MACE-MPA-0+D3(BJ) (machine-learned potential) predicts that an atomically thin sheet of HfSn3S8 (strained +1% along both in-plane axes) has an energy relative to the unstrained cell of 2.424 meV/atom and a mean in-plane stress, positive in tension of 0.961 N/m.
PBE predicts that LaLuAl2O6 (space group R32, no. 155) (under biaxial strain of -1.2% in the (0001) plane) has an energy relative to the unstrained cell of 4.727 meV/atom and a mean in-plane stress, positive in tension of -5.637 GPa.
r²SCAN gives an atomically thin sheet of CdCl2 (strained +2% along both in-plane axes) an energy relative to the unstrained cell of 3.182 meV/atom and a mean in-plane stress, positive in tension of 0.809 N/m.
MACE-MPA-0+D3(BJ) (machine-learned potential) predicts that layered hexagonal AlN (space group P63/mmc) (+2.4% uniaxial strain along [0001], other dimensions held) has an energy relative to the unstrained cell of 4.778 meV/atom and a uniaxial stress, positive in tension of 6.295 GPa.
CHGNet 0.3.0 (machine-learned potential) gives AlBP2 (space group Pm, no. 6) (-1% uniaxial deformation along [001]) an energy relative to the unstrained cell of 0.402 meV/atom and a uniaxial stress, positive in tension of -0.826 GPa.
MACE-MPA-0 (machine-learned potential) predicts that PbSiGe2 (space group P3m1) (+1.2% shear strain between [11-20] and [1-100]) has an energy relative to the unstrained cell of 0.263 meV/atom and a shear stress of 0.258 GPa.
PET-OMAD-S+D3(BJ) (machine-learned potential) predicts that LaLuSi2O7 (space group C2) (+2.25% shear strain between [100] and [010]) has an energy relative to the unstrained cell of 0.843 meV/atom and a shear stress of 0.872 GPa.
EAM (force field) predicts that FePtNi6 (space group P4/mmm, no. 123) (-4.5% biaxial strain parallel to (001), zero out-of-plane strain) has an energy relative to the unstrained cell of 64.52 meV/atom and a mean in-plane stress, positive in tension of -22.74 GPa.
PET-MAD-S 1.6 (machine-learned potential) gives ZrTiH2 (space group Pm, no. 6) (+1.5% biaxial strain parallel to (001), zero out-of-plane strain) an energy relative to the unstrained cell of 3.873 meV/atom and a mean in-plane stress, positive in tension of 3.496 GPa.
PET-MAD-S 1.6 (machine-learned potential) gives HfWTi2Si4 (space group Pm, no. 6) (uniaxial ε_[100] = +1.6%, ε⊥ = 0) an energy relative to the unstrained cell of 3.763 meV/atom and a uniaxial stress, positive in tension of 4.920 GPa.
vdW-DF-cx gives SnGeSeTe (space group R3m, no. 160) (+1% uniaxial deformation along [0001]) an energy relative to the unstrained cell of 0.297 meV/atom and a uniaxial stress, positive in tension of 0.380 GPa.
MACE-MPA-0 (machine-learned potential) gives YScIn2N4 (space group P2/m, no. 10) (+1% uniaxial deformation along [100]) an energy relative to the unstrained cell of 0.699 meV/atom and a uniaxial stress, positive in tension of 1.692 GPa.
r²SCAN predicts that ZrSn2PtSe8 (space group C2/m, no. 12) (+3% shear deformation between [001] and [010]) has an energy relative to the unstrained cell of 1.170 meV/atom and a shear stress of 0.476 GPa.
MACE-MPA-0 (machine-learned potential) predicts that Ta6CAsN4 (space group Pm) (+1% uniaxial strain along [100]) has an energy relative to the unstrained cell of 0.415 meV/atom and a uniaxial stress, positive in tension of 1.026 GPa.
SevenNet-l3i5 (machine-learned potential) predicts that Pd2Ni2SiGe3 (space group Pm, no. 6) (under biaxial strain of +2% in the (001) plane) has an energy relative to the unstrained cell of 2.169 meV/atom and a mean in-plane stress, positive in tension of 1.129 GPa.
PET-OMAD-S (machine-learned potential) gives HfPtSi (space group Pnma, no. 62) (under biaxial strain of -1% in the (001) plane) an energy relative to the unstrained cell of 3.321 meV/atom and a mean in-plane stress, positive in tension of -3.425 GPa.